rutile SnO2 [P42/mnm], In on Sn's site next to Nb on Sn's site, in its lowest form at each charge by HSE06 (remark: the supercell may bias an open shell's anisotropy; not checked against measurements) -> lowest principal value of the elastic dipole (positive if it expands the crystal) (charge +1, Fermi level at the valence band top) -2.0 eV, middle principal value of the elastic dipole (positive if it expands the crystal) (charge +1, Fermi level at the valence band top) 3.5 eV, highest principal value of the elastic dipole (positive if it expands the crystal) (charge +1, Fermi level at the valence band top) 9.7 eV